compound & space group & functional & CIE 1976 lightness & color coordinate a* & CIELAB yellow-blue coordinate b* & C* (CIELAB color) \\
\hline
Pt9HfY2 & P4/mmm, No. 123 & r2SCAN meta-GGA & 82 & -3 & -3 & 4 \\
TiNbMn2 & P4/mmm & r2SCAN meta-GGA & 81 & -1 & -2 & 2 \\
GaPd9Ta2 & P4/mmm, No. 123 & r2SCAN meta-GGA & 83 & -2 & 2 & 3 \\
Zn4Sr3Ba & P4/mmm, No. 123 & r2SCAN meta-GGA & 83 & 0.00 & 0.00 & 0.00 \\
GaSc4AsSe2 & P2/m, No. 10 & r2SCAN meta-GGA & 68 & 2 & 3 & 4 \\
Al3Au4CuLa2 & P-4m2, No. 115 & r2SCAN meta-GGA & 80 & -1 & 4 & 4 \\
Ca4YTe5 & I4/mmm & r2SCAN+rVV10 & 50 & 0.00 & -12 & 12 \\
Mg6ScLa & P4/mmm, No. 123 & r2SCAN meta-GGA & 82 & -3 & 11 & 11 \\
In3Au2Hf3 & P-62m, No. 189 & r2SCAN meta-GGA & 77 & 6 & 1 & 6 \\
RuCr4W & F-43m, No. 216 & r2SCAN meta-GGA & 85 & -1 & 7 & 7 \\
Pd8SbTe2 & C2/m, No. 12 & r2SCAN meta-GGA & 79 & -1 & 7 & 7 \\
IrNiZr & P63/mmc, No. 194 & r2SCAN meta-GGA & 77 & 1 & 4 & 4 \\
TaSeS & P3m1, No. 156 & r2SCAN+rVV10 & 69 & 4 & 24 & 25 \\
Ga5Au4Y2 & Fmmm, No. 69 & r2SCAN meta-GGA & 84 & 1 & 3 & 3 \\
Pt2AgS4 & Fd-3m, No. 227 & r2SCAN meta-GGA & 70 & 1 & -3 & 3 \\
AuAgPt2Sc4 & R-3m, No. 166 & r2SCAN meta-GGA & 68 & 13 & 23 & 27 \\
Pd8GaSb2 & Immm & r2SCAN meta-GGA & 81 & 0.00 & 4 & 4 \\
Ca2Rh2Sb & C2/c & r2SCAN meta-GGA & 77 & 1 & 2 & 2 \\
La2CS & R-3m & r2SCAN meta-GGA & 56 & 5 & 0.00 & 5 \\
Cu3Rh2La & P6/mmm, No. 191 & r2SCAN meta-GGA & 82 & 5 & 2 & 5 \\
NiGdBC & P4/nmm, No. 129 & r2SCAN meta-GGA & 75 & -2 & 3 & 3 \\
Sn3ZnAg4Sr2 & P-4m2, No. 115 & r2SCAN meta-GGA & 83 & -4 & 18 & 18 \\
YScAl2 & Fm-3m & r2SCAN meta-GGA & 82 & -3 & 4 & 5 \\
SnCu2Hf2 & Cmmm, No. 65 & r2SCAN meta-GGA & 77 & 0.00 & 3 & 3 \\